With r2SCAN+D4, we obtain for tetragonal LiGa$_4$GeSb$_3$ in P-42m an enthalpy of formation of -0.22 eV/atom.
With r2SCAN+rVV10, we obtain for rhombohedral Cu$_4$Pd$_5$Te$_8$ in R3m (spin polarisation off) an enthalpy of formation of -0.17 eV/atom.
Calculations on orthorhombic Sc$_2$TiAl in Cmcm with r²SCAN yield an enthalpy of formation of -0.25 eV/atom.
With r²SCAN, we obtain for orthorhombic Nb$_2$PdSn$_2$ in Imma an enthalpy of formation of -0.27 eV/atom.
Calculations on rhombohedral ScZr$_2$NbFe$_8$ in R3m with r2SCAN+rVV10 yield an enthalpy of formation of -0.15 eV/atom.
Calculations on Fe2VO5 in Cc with HSE yield an enthalpy of formation of -2.05 eV/atom.
Calculations on monoclinic Gd$_3$Ni$_2$Pb in P2$_1$/m with r²SCAN yield an enthalpy of formation of -0.45 eV/atom.
With r2SCAN+rVV10, we obtain for monoclinic Cu$_2$HgSn$_2$O$_4$ in P2$_1$/c an enthalpy of formation of -1.20 eV/atom.
Calculations on hexagonal Li$_4$O(O$_2$) in P6$_3$mc with r²SCAN yield an enthalpy of formation of -1.66 eV/atom.
Calculations on orthorhombic Hf$_2$Ni$_5$N in Pmmm with r²SCAN yield an enthalpy of formation of -0.50 eV/atom.
Calculations on Sc2B3N5 in P21/c with r²SCAN yield an enthalpy of formation of -1.63 eV/atom.
With r²SCAN, we obtain for monoclinic Sc$_2$GaO$_4$ in P2$_1$/c an enthalpy of formation of -3.16 eV/atom.